First-principles data

compound, system, theory, remark, result
gaseous HfHF2, name: difluorohydridohafnium, ωB97X-D3(BJ), -, Hirshfeld charge on Hf 0.75 e; Hirshfeld charge on H -0.19 e; Hirshfeld charge on each F atom -0.28 e; unpaired spin population on hafnium from Hirshfeld analysis 0.96; unpaired spin population on hydrogen from Hirshfeld analysis 0.02; Hirshfeld spin population on each F atom 0.01
gaseous HfCl3(StBu)⁺, "doublet, cation of: (tert-butanethiolato)trichlorohafnium", ωB97X-D3(BJ), -, Hirshfeld charge on Hf 0.70 e; lowest Cl Hirshfeld atomic charge -0.10 e; max. Hirshfeld charge on one Cl atom -0.08 e; Hirshfeld charge on the tert-butanethiolato ligand 0.57 e; unpaired spin population on hafnium from Hirshfeld analysis 0.04; lowest Hirshfeld spin population on a single Cl atom 0.00
gaseous HfCl3(OSiMe3), name: trichloro(trimethylsiloxo)hafnium, ωB97X-D3(BJ), -, Hirshfeld charge on Hf 0.72 e; Hirshfeld charge on each Cl atom -0.20 e; Hirshfeld charge on the trimethylsiloxo ligand -0.13 e
gaseous HfF2Cl2, name: dichlorodifluorohafnium, ωB97X-D3(BJ), -, Hirshfeld charge on Hf 0.86 e; Hirshfeld charge on each F atom -0.25 e; Hirshfeld charge on each Cl atom -0.18 e
gaseous HfOBr⁻, "singlet, anion of: bromooxohafnium", ωB97X-D3(BJ), -, Hirshfeld charge on Hf -0.05 e; Hirshfeld charge on O -0.57 e; Hirshfeld charge on Br -0.38 e
gaseous Hf(NH2)(NMe2)3⁻, "doublet, anion of: amidotris(dimethylamido)hafnium", ωB97X-D3(BJ), the ion is at best metastable, Hirshfeld charge on Hf 0.47 e; stockholder (Hirshfeld) charge on the amido ligand -0.27 e; lowest Hirshfeld group charge among the N(CH3)2 ligands -0.43 e; highest charge on one dimethylamino ligand from Hirshfeld population analysis -0.33 e; unpaired spin population on hafnium from Hirshfeld analysis 0.69; Hirshfeld spin density on the amido ligand 0.03
gaseous HfBr⁺, "singlet, cation of: hafnium monobromide", ωB97X-D3(BJ), -, Hirshfeld charge on Hf 0.94 e; Hirshfeld charge on Br 0.06 e
gaseous HfF4⁻, "doublet, anion of: hafnium tetrafluoride", ωB97X-D3(BJ), -, Hirshfeld charge on Hf 0.46 e; Hirshfeld charge on each F atom -0.36 e; unpaired spin population on hafnium from Hirshfeld analysis 0.92; Hirshfeld spin population on each F atom 0.02
gaseous HfF4(PH3)⁺, "doublet, in loosely held pieces, cation of: tetrafluoro(phosphine)hafnium", ωB97X-D3(BJ), -, Hirshfeld charge on Hf 1.13 e; lowest F Hirshfeld atomic charge -0.24 e; max. Hirshfeld charge on one F atom -0.21 e; unpaired spin population on hafnium from Hirshfeld analysis 0.01; lowest Hirshfeld spin population on a single F atom 0.00; maximum Hirshfeld spin population on a single F atom 0.08
gaseous Hf(NMe2)2(OiPr), name: bis(dimethylamido)(isopropoxo)hafnium, ωB97X-D3(BJ), -, Hirshfeld charge on Hf 0.55 e; Hirshfeld group charge per coordinated dimethylamide -0.17 e; Hirshfeld charge of the isopropoxy group -0.21 e; unpaired spin population on hafnium from Hirshfeld analysis 0.93; Hirshfeld (stockholder) spin population of each dimethylamido moiety 0.02; Hirshfeld spin population of the OiPr group 0.02
gaseous Hf(OH)2, name: dihydroxohafnium, ωB97X-D3(BJ), -, Hirshfeld charge on Hf 0.42 e; Hirshfeld (stockholder) charge on each hydroxo group -0.21 e
gaseous Hf(SiH3)Cl3⁻, "doublet, anion of: trichloro(silyl)hafnium", ωB97X-D3(BJ), -, Hirshfeld charge on Hf 0.32 e; Hirshfeld charge of the silyl group -0.39 e; lowest Cl Hirshfeld atomic charge -0.33 e; max. Hirshfeld charge on one Cl atom -0.30 e; unpaired spin population on hafnium from Hirshfeld analysis 0.79; Hirshfeld spin population (Nα − Nβ) of the SiH₃ moiety 0.10